Computed values

We ran HSE06+D3 on SeOF₂ (space group No. 11) (4 GPa) and found that its lowest zone-center optical phonon frequency (negative if imaginary) is 80.77 cm⁻¹.
We ran vdW-DF3-opt2 on La₂Sr (space group No. 139) and found that its ΔE_f is 0.1 eV per atom.
When GaInSc₆N₈ (space group No. 160) is calculated with r²SCAN (remark: without LO-TO splitting), the maximum zone-center phonon frequency (no LO-TO splitting) is 671 cm⁻¹.
When NbYP₂ (space group No. 166) is calculated with r²SCAN, the V/N is 19 Å^3/atom.